BaSrNb4O12 (P2/m), +1.2% biaxial strain in the (100) plane
functional: DSH
theoretical energy gap: 4.9 eV
experiment: unstrained Ba0.5Sr0.5Nb2O6 (alloy, P4bm): band gap = 3.4 eV (indirect, with tail to 2.6 eV, photoelectrolysis quantum efficiency)

Ag2HgGeO4 (Aem2)
functional: r2SCAN meta-GGA
ΔHf: -0.8 eV per atom

orthorhombic Pb3CdSe4 (Amm2), under 4 GPa
functional: DFT-LDA
mean atomic volume: 24 A^3/atom

tetragonal BeMg4Te5 (I-4)
functional: v2-sregTM
mh* (harmonic average over directions): 0.431 m0

trigonal Ti6C (P-31m)
functional: r2SCAN+SOC
average DOS within approximately ±0.2 eV of the Fermi level: 0.743 states/eV per atom

monoclinic LiAu5 (P2/m)
functional: BEEF-vdW
average DOS within approximately ±0.2 eV of the Fermi level: 0.259 states/eV per atom

monoclinic Na5HF4 (C2/m), under biaxial strain of +0.5% in the (010) plane
functional: rMS-RPBEl
theoretical direct band gap: 6.079 eV

tetragonal Zr4CrS4 (I4/m)
functional: MACE-MPA-0 (machine-learned potential)
mean atomic volume: 19 A^3/atom